1. ordered Cs$_{0.25}$K$_{0.25}$Na$_{0.5}$I (P2/m): r2SCAN+rVV10 volume 40.7 Å^3/atom
2. Ta2Ni9Ag (P4/mmm): r²SCAN volume 12.0 Å^3/atom
3. Y$_{2}$Ir$_{3}$CuP$_{4}$ (P$\bar{4}$m2): r²SCAN volume 16.1 Å^3/atom
4. RaSrCrAmO$_{6}$ (C2/c): r2SCAN+U volume 14.0 Å^3/atom